[HSE] oxygen-vacancy–chlorine complex near the amorphous SiO2/amorphous InGaZnO4 interface (model no. 2), 2.3 Å into the amorphous InGaZnO4 from interface 1 (remark: one site in one model; the defect moves or rebonds away from this site; an unsure charge correction; a lower structure may be missing; not checked against measurements): reaction energy for defect passivation using Cl2 molecules as source or sink of atoms, Fermi level at the middle of the amorphous InGaZnO4 band gap (exothermic negative) = 1.08 eV, ΔE_pass for HCl → passivated defect + 1/2 H2, E_F at midgap of a-InGaZnO4 (negative = exothermic) = 2.06 eV
[HISS] V_O + Cl near the interface of a-HfO2 on a-In2O3, 2.4 Å into the amorphous In2O3 from interface 1 (remark: one site in one model; a lower structure may be missing; includes a wider rearrangement of the stack; not checked against measurements): reaction energy for defect passivation using Cl2 molecules as source or sink of atoms, Fermi level at the middle of the amorphous In2O3 band gap (exothermic negative) = 0.81 eV, ΔE_pass for HCl → passivated defect + 1/2 H2, E_F at midgap of a-In2O3 (negative = exothermic) = 1.82 eV
[HISS] an O vacancy with added Cl near the interface of amorphous HfO2 on amorphous InGaZn4O7, 0.2 Å into the amorphous HfO2 from interface 1 (remark: one site in one model; the defect moves or rebonds away from this site; a lower structure may be missing; not checked against measurements): reaction energy for defect passivation using Cl2 molecules as source or sink of atoms, Fermi level at the middle of the amorphous InGaZn4O7 band gap (exothermic negative) = 1.06 eV, ΔE_pass for HCl → passivated defect + 1/2 H2, E_F at midgap of a-InGaZn4O7 (negative = exothermic) = 2.08 eV
[r²SCAN] Si dangling bond (backed by two O and one Ge) with added Cl near the interface of SiO2 on Ge(001), 1.1 Å into the amorphous SiO2 from interface 2 (remark: one site in one model; the site was built around H, so may be tight; a lower structure may be missing; not checked against measurements): ΔE_pass (molecular Cl2 reference, E_F at Ge midgap, negative if exothermic) = -2.28 eV, E(products) − E(reactants) for passivation by HCl yielding 1/2 H2, with ε_F at germanium midgap = -1.31 eV
[HSE] Si dangling bond (backed by two N and one O) with added Cl near the interface of Si4O5N2 on Si(001), 4.1 Å into the amorphous Si4O5N2 from interface 1 (remark: one site in one model; the site was built around H, so may be tight; a lower structure may be missing; not checked against measurements): ΔE_pass (molecular Cl2 reference, E_F at Si midgap, negative if exothermic) = -1.06 eV, E(products) − E(reactants) for passivation by HCl yielding 1/2 H2, with ε_F at silicon midgap = -0.08 eV
[r²SCAN] Si dangling bond (backed by three O) with added Cl near the interface of SiO2 on Si(110), 4.3 Å into the amorphous SiO2 from interface 2 (remark: one site in one model; the site was built around H, so may be tight; a lower structure may be missing; not checked against measurements): ΔE_pass (molecular Cl2 reference, E_F at Si midgap, negative if exothermic) = -3.36 eV, E(products) − E(reactants) for passivation by HCl yielding 1/2 H2, with ε_F at silicon midgap = -2.39 eV
[r²SCAN] V_O + 2 Cl near the a-Al2O3/a-InGaZnO4 interface, 0.2 Å into the amorphous InGaZnO4 from interface 1 (remark: one site in one model; a lower structure may be missing; not checked against measurements): reaction energy for defect passivation using Cl2 molecules as source or sink of atoms, Fermi level at the middle of the amorphous InGaZnO4 band gap (exothermic negative) = -0.24 eV, E_pass for passivation with 2 HCl molecules and H2 evolution, negative if exothermic, E_F = midgap of amorphous InGaZnO4 = 1.70 eV
[r²SCAN] Si dangling bond (backed by two Si and one O) with added Cl near the interface of La-doped HfO2/SiO2 on Si(001), 0.4 Å into the Si from interface 4, the lower (001) face of Si against SiO2 (remark: one site in one model; the site was built around H, so may be tight; a lower structure may be missing; not checked against measurements): ΔE_pass (molecular Cl2 reference, E_F at Si midgap, negative if exothermic) = -3.17 eV, E(products) − E(reactants) for passivation by HCl yielding 1/2 H2, with ε_F at silicon midgap = -2.20 eV
[HSE] a Si dangling bond (backed by two Si and one O) with added Cl near the interface of HfO2 on Si(001), 0.6 Å into the Si from interface 2, the lower (001) face of Si against HfO2 (remark: one site in one model; the site was built around H, so may be tight; a lower structure may be missing; not checked against measurements): ΔE_pass (molecular Cl2 reference, E_F at Si midgap, negative if exothermic) = -2.75 eV, E(products) − E(reactants) for passivation by HCl yielding 1/2 H2, with ε_F at silicon midgap = -1.77 eV
[HSE] C dangling bond (backed by three C, a C on a Si site of the top layer) with added Cl near the interface of SiO2 on the polar faces of 4H-SiC (model 4), 1.1 Å into the 4H-SiC from interface 1, the Si face, (0001), of 4H-SiC against SiO2 (remark: one site in one model; the site was built around H, so may be tight; a lower structure may be missing; not checked against measurements): reaction energy of defect passivation against molecular Cl2, with the Fermi level half the band gap above the 4H-SiC valence band edge (positive if endothermic, negative if exothermic) = -1.09 eV, passivation reaction energy (negative if exothermic) from HCl, releasing 1/2 H2 (Fermi level at mid-gap of 4H-SiC) = -0.11 eV
[HSE] an As dangling bond (backed by one As, one Ga and one In) with added Cl near the interface of Al2O3 on As-terminated In0.5Ga0.5As(001), 0.9 Å into the In0.5Ga0.5As from interface 1, the upper As-terminated (001) face of In0.5Ga0.5As against Al2O3 (remark: one site in one model; the site was built around H, so may be tight; a lower structure may be missing; the passivant doesn't stay bonded at the defect; the defect moves or rebonds away from this site; not checked against measurements): passivation energy ΔE_pass w.r.t. molecular Cl2 at E_F − E_VBM = E_g/2 in In0.5Ga0.5As (< 0 if exothermic) = -1.65 eV, passivation reaction energy (negative if exothermic) from HCl, releasing 1/2 H2 (Fermi level at mid-gap of In0.5Ga0.5As) = -0.67 eV
[HISS] Si dangling bond (backed by two N and one O) with added Cl near the interface of SiO2 on Si3N4, 0.7 Å into the amorphous Si3N4 from interface 2 (remark: one site in one model; the site was built around H, so may be tight; a lower structure may be missing; not checked against measurements): reaction energy for defect passivation using Cl2 molecules as source or sink of atoms, Fermi level at the middle of the amorphous Si3N4 band gap (exothermic negative) = -2.92 eV, ΔE_pass for HCl → passivated defect + 1/2 H2, E_F at midgap of a-Si3N4 (negative = exothermic) = -1.90 eV